First-principles data

rev-vdW-DF2 run on NaNCO in R-3 finished: cell volume per atom = 17.8 Å³/atom
r²SCAN run on Ag7Al2 in P-3m1 finished: computed bandgap energy = 0.00 eV
PET-OMat-S (machine-learned potential) run on Li2CaGeSe4 in I-42m finished: lowest zone-center optical phonon frequency (negative if imaginary) = 76.17 cm-1
rev-vdW-DF2 run on CaS2 in Pna21 finished: formation energy = -1.53 eV atom⁻¹
PET-OMat-S (machine-learned potential) run on MnFeAu4Zn2 in P4/mmm finished: G_Hill = 20.36 GPa, aggregate Young's modulus Y (VRH) = 57.78 GPa, C11 = 176.2 GPa, C12 = 63.91 GPa, C13 = 117.6 GPa, C33 = 121.1 GPa
OFR2 run on Cs2TeAt6 in I4/mmm finished: conduction-band effective mass = 0.22 m_0
r²SCAN run on Fe4Pd3Ni in I4/mmm, biaxially strained by -1.6% in the (001) plane finished: DOS within ~0.2 eV of EF = 0.538 states/eV per atom, spin polarisation in the vicinity of the Fermi level = -53.72 %, maximum local spin moment = 3.042 μ_B
r²SCAN run on LaAu6Si2 in P4/mmm, biaxially strained by +1.6% in the (001) plane (remark: doubtful) finished: E_strained − E_unstrained = 1.304 meV atom⁻¹
HSE06 run on Hf2RuPdP2 in Pmm2 finished: ρ = 9.978 g/cm^3, mean nearest-neighbour (NN) spacing = 2.542 Å
rev-vdW-DF2 run on Sr2SBr2 in R-3m finished: formation energy = -2.35 eV atom⁻¹
SevenNet-l3i5 (machine-learned potential) run on PtCu15 in P-6m2 (remark: without LO-TO splitting) finished: highest-frequency Γ mode without LO–TO splitting = 262 cm-1
PBEsol run on Hg5BeSe5Te in Pmm2 finished: cell volume per atom = 27.7 Å³/atom
HSE06 run on Na2AgAuTe2 in Pmmn finished: computed bandgap energy = 0.43 eV
MACE-MPA-0 (machine-learned potential) run on PbZrO3 in R-3c finished: formation energy = -2.58 eV atom⁻¹
PBEsol run on RhBiSe in P213, at p = 3 GPa finished: hole effective mass (harmonic mean over directions) = 0.311 m_0
rev-vdW-DF2 run on LiI in P63/mmc finished: formation energy = -1.48 eV atom⁻¹; vs experiment: LiI (NaCl type, Fm-3m): formation enthalpy -64.6 kcal/mol, or -1.4 eV/atom (298 K)